First-principles data

Calculations on GaRh2Hf (I4/mmm, tetragonal) with PBEsol yield a D(E) averaged from about 0.4 eV below to about 0.4 eV above E_F of 0.286 states/eV per atom.

With r2SCAN, we obtain for the (11-20) surface of Co3Zn (R-3m) (6.3 Å film) a D(E) averaged from about 0.2 eV below to about 0.2 eV above E_F of 0.651 states/eV per atom, a spin polarization around the Fermi energy of -46.10 % and a maximum local spin moment of 2.085 μ_B.

Calculations on Pd3AgCu3AuIn4 (P3m1) with SevenNet-0 (machine-learned potential) (remark: doubtful: the cell and its end members may not have kept one structure) yield a formation energy referenced to the P3m1 phases of Pd3AgCu4In4 and Pd3AgAu4In4 of 3.313 meV/atom.

Calculations on RhTi3 (Cmcm, orthorhombic) with r2SCAN yield a lattice constant a of 6.383 Å, a b-axis lattice constant of 8.894 Å, a cell parameter along the c axis of 4.399 Å, a density ρ of 6.556 g/cm3, a ⟨d_NN⟩ of 2.633 Å and a shortest interatomic distance of 2.615 Å.

Calculations on Al2TaSr3O9 (P-3m1, trigonal) with TM yield a D(E) averaged from about 0.4 eV below to about 0.4 eV above E_F of 0.344 states/eV per atom.

With PBEsol, we obtain for the (100) surface of Fe2Pt4Pd3 (C2/m) (8.2 Å film) (remark: doubtful: the result may have an error that comes from the set-up or the analysis) a maximum local spin moment of 3.314 μ_B.

Calculations on AlAuS2(010) surface (P2/c, monoclinic) (film thickness 14.1 Å) with r2SCAN yield a ⟨d_NN⟩ of 2.295 Å, a film thickness (nucleus to nucleus) of 15.11 Å and a shortest interatomic distance of 2.266 Å.

With LDA, we obtain for TlHBr2(100) surface (I4/mcm, tetragonal) (film thickness 14.7 Å) an EA of 3.70 eV.

Calculations on Ti substituting for Hf (3-fold site) in Hf4BiAsP2 (P-6m2) (1 in 16) with rMS-RPBEl yield a D(E) averaged from about 0.4 eV below to about 0.4 eV above E_F of 0.287 states/eV per atom.

Calculations on AlTl8 (C2/m, monoclinic) with PBEsol yield a D(E) averaged from about 0.4 eV below to about 0.4 eV above E_F of 0.444 states/eV per atom.

Calculations on Cd at the Lu position (Cd_Lu) in zircon-type lutetium orthovanadate (I41/amd, tetragonal) (1 in every 8 substituted) with PBEsol yield a net magnetic moment of the simulation cell (spin only) of 0.947 μ_B and a maximum local spin moment of 0.056 μ_B.

Calculations on the (11-20) surface of LaRuSbO6 (P312) (5.3 Å film) with r2SCAN+D3(BJ) (remark: doubtful: it includes the strain energy of another functional's geometry) yield a surface formation energy of 1.22 J m⁻².